First-principles data

Li2Ba2AgAsTe2 (P6_3/mmc), (0001) face | r2SCAN meta-GGA | VBM depth below vacuum: 3.77 eV
Al2Si2O7 (Pnma) | r2SCAN meta-GGA | formation energy from the elements: -3.08 eV atom⁻¹; vs observed: Al2Si2O7 (metakaolinite): formation enthalpy = -792.7 kcal/mol (298 K)
Hf3ZrC4 (R-3m) | r2SCAN meta-GGA | mass per unit volume: 11.08 g cm⁻³ | energy relative to competing phases: 2 meV per atom | E_coh per atom: 7.97 eV atom⁻¹ | density of states at the Fermi level: 0.12 per eV per atom
silicon diselenide (SiSe2) (I-43m) | HSE06 hybrid DFT | computed energy band gap: 3.63 eV; vs observed: SiSe2 (phase not stated): band gap = 2.4 eV